Calculated properties

At the r2SCAN on HSE06 geometries level, interstitial Co in monoclinic HfO2 in P21/c (charge +1, spin 1, about Ci symmetry, nucleus: Co with 4 O at 2.00 to 2.04 Å and 2 Hf at 2.48 Å, part of the defect and with the most spin) (remark: not checked against measurements) shows a CQ(⁵⁹Co) of 166 MHz.